First-principles data

Calculations on Al5PtRu4 [P4/mmm] with r2SCAN+rVV10 yield a density of electronic states g(E) within roughly 0.2 eV on either side of the Fermi level of 0.593 states/eV per atom.
With HSE12s+SOC, we obtain for Pt3Sc2Ca [P4/mmm] a density of electronic states g(E) within roughly 0.2 eV on either side of the Fermi level of 0.485 states/eV per atom.
With AM05, we obtain for Cu2BaAs2 [P4/nmm] (in the BaCu2Sb2 lattice) a density of electronic states g(E) within roughly 0.2 eV on either side of the Fermi level of 0.419 states/eV per atom.
Calculations on PtZrS3Te [P3m1] with DFT (LDA) yield a density of electronic states g(E) within roughly 0.2 eV on either side of the Fermi level of 0.241 states/eV per atom.
Calculations on GaPt6Hf [P4/mmm] with DFT (LDA) yield a density of electronic states g(E) within roughly 0.2 eV on either side of the Fermi level of 0.539 states/eV per atom.
Calculations on PtRh2Ti3 [P4/mmm] (in the Sc3Rh2Pt lattice) with hybrid DFT (HSE06) yield a density of electronic states g(E) within roughly 0.2 eV on either side of the Fermi level of 1.109 states/eV per atom.
Calculations on AgCu [Pmmn] with AM05 yield a density of electronic states g(E) within roughly 0.2 eV on either side of the Fermi level of 0.295 states/eV per atom and a Fermi velocity averaged over the Fermi surface of 9.763 10⁵ m/s.
With HLE17, we obtain for SnAgAu2 [Pm] a density of electronic states g(E) within roughly 0.2 eV on either side of the Fermi level of 0.319 states/eV per atom and a Fermi velocity averaged over the Fermi surface of 9.430 10⁵ m/s.
Calculations on HfNb8 [I4/mmm] with rev-vdW-DF2 yield a density of electronic states g(E) within roughly 0.2 eV on either side of the Fermi level of 1.502 states/eV per atom.
With DFT (LDA), we obtain for FeMn2Ge [P4/mmm] a density of electronic states g(E) within roughly 0.2 eV on either side of the Fermi level of 0.805 states/eV per atom, a Fermi velocity averaged over the Fermi surface of 2.204 10⁵ m/s, a spin polarization around the Fermi energy of 28.75 % and a largest on-site spin moment of 1.855 μ_B.
With hybrid DFT (HSE06), we obtain for CaC2-type yttrium dicarbide (biaxially strained by -2% in the (001) plane) a density of electronic states g(E) within roughly 0.2 eV on either side of the Fermi level of 0.218 states/eV per atom, a Fermi velocity averaged over the Fermi surface of 10.74 10⁵ m/s, an elastic strain energy of 9.660 meV atom⁻¹ and a mean in-plane stress σ∥ (positive = tensile) of -5.888 GPa.
Calculations on hafnium monosulfide [P63/mmc] (in the TiS lattice) with DFT (r2SCAN) yield a density of electronic states g(E) within roughly 0.2 eV on either side of the Fermi level of 0.392 states/eV per atom, a Fermi velocity averaged over the Fermi surface of 4.689 10⁵ m/s, a direction-averaged Drude plasma frequency of 4.706 eV, a free-carrier plasma energy in the ab plane of 4.687 eV, an ωp ∥ c of 4.744 eV and a ρ × λ (directional average) of 13.39 10⁻¹⁶ Ω m².
With DFT (LDA), we obtain for delta′-niobium(III) nitride (+1.6% [0001] uniaxial strain) a density of electronic states g(E) within roughly 0.2 eV on either side of the Fermi level of 0.200 states/eV per atom, a Fermi velocity averaged over the Fermi surface of 4.536 10⁵ m/s, an elastic strain energy of 4.610 meV atom⁻¹ and a uniaxial stress (+ tensile, − compressive) of 9.368 GPa.
Calculations on L12 Ni3Ge with WC yield a density of electronic states g(E) within roughly 0.2 eV on either side of the Fermi level of 0.592 states/eV per atom and a Fermi velocity averaged over the Fermi surface of 1.444 10⁵ m/s.
With DFT-PBEsol, we obtain for NiTiSi4 [P4/mmm] (biaxially strained by -1.6% in the (100) plane) a density of electronic states g(E) within roughly 0.2 eV on either side of the Fermi level of 0.352 states/eV per atom, a direction-averaged Drude plasma frequency of 4.112 eV, a ρ × λ (directional average) of 15.50 10⁻¹⁶ Ω m², an elastic strain energy of 6.609 meV atom⁻¹ and a mean in-plane stress σ∥ (positive = tensile) of -4.608 GPa.
With DFT (r2SCAN), we obtain for Zr2HfYN [P4/mmm] a density of electronic states g(E) within roughly 0.2 eV on either side of the Fermi level of 0.937 states/eV per atom, a direction-averaged Drude plasma frequency of 3.895 eV, a free-carrier plasma energy in the ab plane of 4.066 eV, an ωp ∥ c of 3.529 eV, a ρ × λ (directional average) of 11.77 10⁻¹⁶ Ω m² and an in-plane ρ0 × λ (⊥ c) of 10.61 10⁻¹⁶ Ω m².